With r2SCAN+rVV10, we obtain for WOCl4 adsorbed on Ru(0001), with a full layer of H in fcc hollows (coverage 0.99 per nm², intact) a minimum nonbonded Cl(ads)···Ru(surf) distance of 3.73 angstrom, a maximum change in W–Cl bond length upon adsorption of 0.016 angstrom and a maximum change in W–O bond length upon adsorption of -0.002 angstrom.